## lone Mg ad-atom on Rh(110)
transition-state theory on PBEsol results
remark: the same calculation in r2SCAN+rVV10 missed its lab check on barriers; the prefactor is assumed, and may be tenfold off
rate per path of exchange with a surface atom (25 °C): 0.00050 s⁻¹
rate per path of exchange with a surface atom (100 °C): 0.73 s⁻¹
rate per path of exchange with a surface atom (250 °C): 2900 s⁻¹
rate per path of exchange with a surface atom (400 °C): 290000 s⁻¹

## isolated Co adatom on Mo(110) with 25% Pb in the top layer
transition-state theory on PBEsol with r2SCAN+rVV10's prefactor results
remark: not checked against measurements; the adatom is metastable, as it's lower once it enters or rearranges the surface; the added element's arrangement is assumed; the prefactor is assumed, and may be tenfold off
rate per path of exchange with a surface atom (25 °C): 1.4e-06 s⁻¹
rate per path of exchange with a surface atom (100 °C): 0.0072 s⁻¹
rate per path of exchange with a surface atom (250 °C): 120 s⁻¹
rate per path of exchange with a surface atom (400 °C): 26000 s⁻¹

## lone Mg ad-atom on Ag(100)
transition-state theory on RPBE with r2SCAN+rVV10's prefactor results
remark: the same calculation in r2SCAN+rVV10 missed its lab check on barriers; the prefactor is assumed, and may be tenfold off
rate per path of exchange with a surface atom (25 °C): 2e+07 s⁻¹
rate per path of exchange with a surface atom (100 °C): 2.5e+08 s⁻¹
rate per path of exchange with a surface atom (250 °C): 4.2e+09 s⁻¹
rate per path of exchange with a surface atom (400 °C): 2.1e+10 s⁻¹

## lone V ad-atom on Pd(100)
transition-state theory on r2SCAN+rVV10 with PBEsol's prefactor results
remark: this method missed its lab check on barriers; the adatom is metastable, as it's lower once it enters or rearranges the surface; the slab's magnetism may be an artefact; the prefactor is assumed, and may be tenfold off; only a scale, as the barrier is under 3 kT
rate per path of exchange with a surface atom (100 °C): 5.6e+11 s⁻¹
rate per path of exchange with a surface atom (250 °C): 1.1e+12 s⁻¹
rate per path of exchange with a surface atom (400 °C): 1.7e+12 s⁻¹

## isolated Co adatom on a pseudomorphic Au monolayer on Ru(0001)
transition-state theory on r2SCAN+rVV10 results
remark: not checked against measurements; a lower route may have been missed; the added element's arrangement is assumed; the prefactor is assumed, and may be tenfold off
rate per path of exchange with a surface atom (25 °C): 0.0081 s⁻¹
rate per path of exchange with a surface atom (100 °C): 6.5 s⁻¹
rate per path of exchange with a surface atom (250 °C): 14000 s⁻¹
rate per path of exchange with a surface atom (400 °C): 930000 s⁻¹

## isolated Co adatom on Ta(110) with 25% Mg in the top layer
transition-state theory on RPBE with r2SCAN+rVV10's prefactor results
remark: not checked against measurements; functionals disagree on its spin; the added element's arrangement is assumed; the prefactor is assumed, and may be tenfold off
rate per path of exchange with a surface atom (25 °C): 1.6e-06 s⁻¹
rate per path of exchange with a surface atom (100 °C): 0.0086 s⁻¹
rate per path of exchange with a surface atom (250 °C): 150 s⁻¹
rate per path of exchange with a surface atom (400 °C): 34000 s⁻¹